Computed values

Within r2SCAN+rVV10, PtSiGe (P4/mmm) is found to have a DOS within ~0.4 eV of EF of 0.324 states/eV per atom.
Within HISS, a neutral Ca vacancy (12-fold site) in Ca6ZnAl (C2/m) (32-atom cell) is found to have a DOS within ~0.4 eV of EF of 0.624 states/eV per atom.
Within HSE06, trigonal Ga2Co2Ge (P-3m1) (remark: doubtful: it includes the strain energy of another functional's geometry) is found to have a formation energy from the elements of -0.03 eV atom⁻¹.
Within optB86b-vdW, a neutral aluminum-on-gallium antisite (Al_Ga) (site 3 of 4) in rhombohedral Al4Ga4P7As (R3m) (48 atoms per supercell, pure elements as reference) (remark: doubtful: it includes the strain energy of another functional's geometry) is found to have a ΔEf of -0.49 eV.
Nitrogen on the carbon site (N_C) in γ-MoC (sublattice concentration 1/18) was studied in r2SCAN+SOC, where its DOS within ~0.4 eV of EF equals 0.188 states/eV per atom.
The (11-20) surface of GaAl3N2P2 (P3m1) (3.5 Å film) was studied in PBEsol, where its conduction band minimum below the vacuum level equals 3.29 eV.
cubic BiPtCe (F-43m) was studied in PBEsol (remark: doubtful), where its DOS within ~0.2 eV of EF equals 2.397 states/eV per atom.
Within r2SCAN, the (010) monoclinic InCuY4 surface (P21/m) (slab thickness = 10.4 Å) is found to have a WF of 2.59 eV.